BaSrCa2As2O (space group I4mm) by DFT (PBEsol) (remark: doubtful: two programs disagree under PBEsol; without LO-TO splitting) -> highest zone-center phonon frequency 347 cm-1
Fe5SiAs (space group P4/mmm), biaxially strained by -3% in the (001) plane by DFT (PBEsol) (remark: without LO-TO splitting) -> highest zone-center phonon frequency 335 cm-1
Zn4SSe2Te (space group R3m) by Stillinger-Weber (force field) (remark: without LO-TO splitting) -> highest zone-center phonon frequency 424 cm-1
PbH2CdO2Cl2 (space group P3m1) by r2SCAN meta-GGA (remark: without LO-TO splitting) -> highest zone-center phonon frequency 3722 cm-1
Ba3PtO4 (space group I4/mmm), +1% biaxial strain in (001), no Poisson relaxation by PET-OMat-S+D3(BJ) (machine-learned potential) (remark: without LO-TO splitting) -> highest zone-center phonon frequency 585 cm-1
Tl2PBi (space group I-42d) by MACE-MPA-0 (machine-learned potential) (remark: without LO-TO splitting) -> highest zone-center phonon frequency 246 cm-1
cubic TiS2 (space group Fd-3m), sheared by +4.5% between the [110] and [001] axes by GFN1-xTB (tight binding) (remark: without LO-TO splitting) -> highest zone-center phonon frequency 341 cm-1
Pt3TeSSe4 (space group P3m1), +2% biaxial strain in (0001), no Poisson relaxation by rVV10 (remark: without LO-TO splitting) -> highest zone-center phonon frequency 259 cm-1
antiperovskite Co4N, +3% biaxial strain in (111), no Poisson relaxation by DFT (PBEsol) (remark: without LO-TO splitting) -> highest zone-center phonon frequency 585 cm-1
CsCl-type RuAl, sheared by +1.5% between the [001] and [110] axes by HSE06 hybrid DFT (remark: without LO-TO splitting) -> highest zone-center phonon frequency 328 cm-1
H2HgNCl (space group Pmma), +1% uniaxial strain along [010], other dimensions held by DFT-LDA (remark: without LO-TO splitting) -> highest zone-center phonon frequency 3116 cm-1
KTlCu4Nb2S8 (space group Pm), biaxially strained by +1% in the (100) plane by r2SCAN meta-GGA (remark: without LO-TO splitting) -> highest zone-center phonon frequency 443 cm-1
Rh2CuAl (space group P4/mmm) by HSEsol (remark: doubtful: differences from other cells or methods may come from unequal k-meshes, smearings or other settings; without LO-TO splitting) -> highest zone-center phonon frequency 316 cm-1
hexagonal perovskite Ba5Ta4O15 by PET-OMat-S (machine-learned potential) (remark: without LO-TO splitting) -> highest zone-center phonon frequency 831 cm-1
Pt5Tl (space group Cmmm) by DFT (PBEsol) (remark: without LO-TO splitting) -> highest zone-center phonon frequency 173 cm-1
AgSbS (space group C2/m), at 3 gigapascals by HSE06 hybrid DFT (remark: without LO-TO splitting) -> highest zone-center phonon frequency 310 cm-1